Computed values

InAl<sub>3</sub>P<sub>4</sub> in P-43m, no. 215, Pt at the Al position (Pt<sub>Al</sub>), an ordered alloy by DFT (r2SCAN) (remark: this charge state isn't settled) => QTAIM charge of the Pt atom with the defect in the -1 charge state -0.31 e
cubic GaAs, Ti at the Ga position (Ti<sub>Ga</sub>), charge 0, spin 1/2, about D2d symmetry, nucleus: Ga with 4 As at 2.45 to 2.46 Å, 4.04 Å from the atom with the most spin, mean of 8 alike by DD-PBE0 on HSE06 geometries => integrated spin magnetization in the atom's Voronoi volume 0.008 electrons
HCOOH(a) → COOH(a) + H(a) on Ru(10-15) precovered with 2.2 trimethylenemethane/nm², 1.35 nm² cell, tmm: trimethylenemethane by harmonic transition-state theory on rev-vdW-DF2 (remark: this method missed its lab check on clean surfaces' barriers; the layer has a lower arrangement that the search missed; the barrier may be too high, as the path starts above the reactants' lowest state; counts from the reactant's rearranged layer; the top may be too high, as its layer is in a higher form than the reactant's; the search may have missed a lower arrangement of the layer; any barrier to entering the layer is left out) => log10 of the probability of reaction per impinging gas molecule at 300 °C, provided the layer does not block it 0.0
Rh interstitial in a-Si<sub>2</sub>N<sub>2</sub>O, charge +3, mean over cells' lowest sites by DFT (r2SCAN) (remark: a learned potential made the glass; the guest binds to a flaw of the glass in some cells) => Bader charge on the Rh atom 0.94 e, total spin magnetic moment 0.7 μB
C on O's site with added H near the interface of amorphous Al2O3 on amorphous InGa3Zn2O8, 1.0 Å into the amorphous InGa3Zn2O8 from interface 1 by HISS (remark: one site in one model; not checked against measurements) => dissociation energy for release of a free H atom, defect charge q = -1 in both initial and final states 4.26 eV
amorphous Si<sub>3</sub>N<sub>4</sub> functionalized with NH<sub>2</sub> (4.3/nm²) and NH (4.3/nm²), etch step (*N)SiF3 + HF(g) + H2O(g) → *NH + H2O(g) + SiF4(g) (HF breaking the last Si-N back bond, with H2O as the proton's relay; once the site has reacted with 2 HF), at the Si that starts bonded to F at 1.58, F at 1.58, F at 1.58 and N at 1.67 Å, whose 1.67 Å bond breaks, 1.16 nm² cell by RPBE//r2SCAN+rVV10 (remark: r2SCAN+rVV10 missed its lab check on barriers; its edge-sharing tetrahedra may be unusually reactive; one patch of a glass that a learned potential made; one site of one small amorphous model; the surface is metastable, as it has a lower form) => relative TS energy (separated reactants = 0) 1.04 eV, E(TS) − E(adsorbed products) 1.51 eV
surface obtained by adding 17.8 F atoms per nm² to bare Al(110), recoil ejection of F from the surface, kick along the outward normal to the F atom, which has 2 F-Al bonds to the surface and is outermost, 0.90 nm² cell at 0 K by r2SCAN molecular dynamics (remark: this method missed its lab check on differences between elements' cohesive energies; the fragment may still share charge with the slab where its flight was stopped) => min. recoil energy required for ejection 9.80 eV, recoil threshold energy normalised by the frozen-atom removal energy 1.23
Hf<sub>0.5</sub>Zr<sub>0.5</sub>O<sub>2</sub>, polar orthorhombic phase (Pca21), (101) film at +3% biaxial strain, one quasi-random Hf16Zr16O64 cell, uniform polarization reversal with oxygen crossing the cation planes, through Pbcm by r2SCAN+rVV10 => mean anion–cation relative displacement 0.780 Å, average effective charge carried by an anion during switching -2.06 e
Rh in Fm-3m, Al-N pair (Al on Rh's site and interstitial N), 108-site supercell, 3.38 Å apart, sharing 3 host neighbours, N beside 6 Rh by DFT (r2SCAN) (remark: not checked against measurements) => binding energy (positive for attraction) 0.117 eV
reactant complex (RC) of the protolysis NbH<sub>3</sub>F<sub>2</sub>(g) + H<sub>2</sub>(g) → NbH<sub>4</sub>F(g) + HF(g), singlet by ωB97X-D3(BJ) => d(Nb–F) for the bond broken by the reaction 1.85 Å, Mayer bond order of the Nb–F bond broken in the reaction 0.96, length of the H-H bond cleaved in the reaction 0.77 Å, Mayer BO for the H-H bond that undergoes cleavage 0.89, separation of the niobium and hydrogen atoms between which the reaction forms a bond 2.45 Å, Mayer bond index of the Nb-H bond that the reaction creates 0.10
Ge-doped InGaZnO<sub>4</sub> (R3m, 25% of Zn sites substituted, 3.1×10²¹ cm⁻³), crystal with Ga and Zn in separate layers, periodic array of neutral dopants, at the undoped r2SCAN lattice, site symmetry m, no spin-orbit coupling by LAK on r2SCAN geometries (remark: not checked against measurements) => theoretical bandgap of the undoped material 1.981 eV
the gas-phase dissociative ionization e⁻ + Zr(NMe2)3(SMe) → Zr(NMe2)3⁺ + SMe + 2 e⁻ by r2SCAN-D4//ωB97X-D3(BJ) (remark: not checked against measurements) => thermochemical threshold at 0 K 8.87 eV
fivefold-coordinated site on GaF<sub>3</sub>(01-12), reaction Ga(C2H5)* + F* + C2H6(g) → Ga(C2H5)2* + HF(g) at a top Ga atom (originally bonded to 5 F), 2.01 nm² cell by RPBE//r2SCAN+rVV10 (remark: not checked against measurements; a state may be metastable) => ligand uptake energy (negative = exothermic) 1.25 eV
gaseous SiH2(OEt)2, name: diethoxysilane by G0W0@ωB97X-D3(BJ)//ωB97X-D3(BJ) => binding energy of occupied level 13 counted down from the HOMO, degenerate levels counted once 16.8 eV, binding energy of occupied level 14 counted down from the HOMO, degenerate levels counted once 18.3 eV
reaction Ru(Me-amd)2(CO)2* → Ru(Me-amd)(CO)2* + Me-amd* on Al-terminated RuAl(100) precovered with 1.9 Me-amd per nm², 1.61 nm² cell, Me-amd: N,N'-dimethylacetamidinate by harmonic transition-state theory on RPBE//rev-vdW-DF2 (remark: any barrier to entering the layer is left out; DFT didn't follow the whole path; may be too fast, as any rise to the separated fragments isn't counted) => log10 of the probability of reaction per impinging gas molecule at 300 °C, provided the layer does not block it -26.3
clean Ni(111) single-crystal surface, ordered monolayer of the sulfonic acid C4H10O3S (R-SO3H → RSO3* + ½ H2, R = butyl), 3.21 molecules per nm², 1 per cell by optB88-vdW on rev-vdW-DF2 geometries (remark: not checked against measurements; noisy by about 0.05 eV) => bare-surface work function Φ<sub>0</sub> 5.39 eV
Al<sub>2</sub>SbAs in P-4m2, no. 115, Rh at the Al position (Rh<sub>Al</sub>), an ordered alloy, with the pure elements as reservoirs by hybrid DFT (HSE06) (remark: a hybrid suits this metal reservoir poorly; not checked against measurements) => formation energy ΔE<sub>f</sub> with the Fermi level at the center of the bandgap 1.31 eV, energetically most favorable charge state, Fermi level halfway between VBM and CBM 0.00 e, defect formation energy of the +1 charge state for E<sub>F</sub> at the valence band edge 1.17 eV, defect formation energy of the 0 charge state for E<sub>F</sub> at the valence band edge 1.31 eV, defect formation energy of the -1 charge state for E<sub>F</sub> at the valence band edge 2.38 eV
AlCpI2 adsorbed on Al-terminated D023-ZrAl3(110) by RPBE//rev-vdW-DF2 (remark: the same calculation in rev-vdW-DF2 missed its lab check; some starts fell apart, so it may be short-lived) => ΔE<sub>ads</sub> (negative for stable adsorption) -1.09 eV, formation energy referenced to solid Al and gas-phase CH<sub>4</sub>, HI and H<sub>2</sub> 3.53 eV
surface-hydroxylated m-HfO<sub>2</sub>(-111) (2.3 OH_t and 2.3 OH_br per nm²), Si atom (bonded to 2 H and 2 N, and to O of the surface) of intact adsorbed SiH2(NMe2)2, coverage 0.76 per nm² by HSE06 ΔSCF on r2SCAN+rVV10 geometries (remark: its lab check passed, but had no case like this; a bond of the surface opens) => binding energy E<sub>b</sub> of the silicon 2p3/2 level with respect to the vacuum level of the surface without adsorbates (calibrated to one measured line) 106.27 eV
amorphous In-Ga-Zn oxide (In:Ga:Zn = 5:1:6), In atom (bonded to 4 O and 1 H; to 5 O without the defect; 1.83 Å from the defect) at an O vacancy holding one H (charge -1; as H on metal; the missing O was bonded to 2 In and 2 Zn; nearest metals Zn at 1.8 Å, In at 1.9 Å, In at 1.9 Å, Zn at 2.5 Å and Zn at 3.1 Å) by DFT (r2SCAN) (remark: such values missed their lab check, which had only other elements; a learned potential made the glass; the structure isn't a minimum in HSE06; metals trap two of the electrons, and in HSE06 such forms are almost never as stable as charge +1) => C_Q (e²qQ/h) of ¹¹⁵In -253 MHz, asymmetry parameter of the nuclear quadrupole interaction 0.79
I loss from adsorbed AlI<sub>3</sub> to give AlI<sub>2</sub>* and I* on the Al/Ir termination of IrAl(110) after preadsorption of 7.8 Cl atoms nm⁻², 1.02 nm² cell by harmonic transition-state theory on rev-vdW-DF2 (remark: this method missed its lab check on clean surfaces' barriers; the barrier may be too high, as the path starts above the reactants' lowest state; any barrier to entering the layer is left out; the saddle is mainly another motion than the bond's breaking; may be too fast, as any rise to the separated fragments isn't counted) => log10 of the probability of reaction per impinging gas molecule at 300 °C, provided the layer does not block it -3.7
clean MgO(100) surface, surface Mg atom (bonded to 5 O, and to F of the adsorbate; 2.2 Å below the adsorbate-free surface's top heavy atom; one of 2 alike) beside reacted hexafluorobutadiene (split into C4F5 (on Mg and O) and F (on Mg)), coverage 0.71 per nm² by r2SCAN ΔSCF on r2SCAN+rVV10 geometries (remark: its lab check passed, but had no case like this; its calibration, in a metal, may not carry over; other products may be lower) => binding energy E<sub>b</sub> of the magnesium 2p3/2 level with respect to the vacuum level of the surface without adsorbates (calibrated to one measured line) 53.54 eV
fluorinated α-Al<sub>2</sub>O<sub>3</sub>(0001), θ(F) = 15.3 nm⁻², ligand transfer F* + SiBr4 → Br* + SiFBr3, which hands Br to a top Al atom (originally bonded to 3 O and 3 F), 1.37 nm² cell by r2SCAN+rVV10 (remark: not checked against measurements) => adsorption energy E<sub>ads</sub> prior to reaction, with negative values for exothermic adsorption -0.36 eV, net reaction energy including product desorption, relative to the separated reactants, for the lowest-energy surface form found 0.89 eV
unsupported (0001) slab of corundum-type α-Al<sub>2</sub>O<sub>3</sub> (space group R-3c) containing 7 cation layers, indexed on a 4.8 × 4.8 × 13.0 Å cell, 2×2 cell, bare, doped with 1 La for Al per 78 Å² cell, dopants in the outermost cation layer by LDA on r2SCAN+rVV10 geometries (remark: the same calculation in r2SCAN+rVV10 missed its lab check) => E<sub>seg</sub>(La) relative to mid-slab sites (negative if the segregated site is preferred) -4.241 eV per La